Bi2ZnO6 (space group P4_2/mnm, No. 136), under biaxial strain of +3% in the (001) plane, other dimensions fixed by LAK -> E_strained − E_unstrained 18.90 meV atom⁻¹, mean in-plane stress (negative in compression) 7.174 GPa
Ru3Ge (space group Pm-3m, No. 221) by PET-OMat-S (machine-learned potential) -> Hill shear modulus 24.11 GPa, E_VRH 69.91 GPa, C11 252.1 GPa, C12 221.2 GPa, C44 32.52 GPa, polycrystalline Poisson's ratio ν (Hill average) 0.450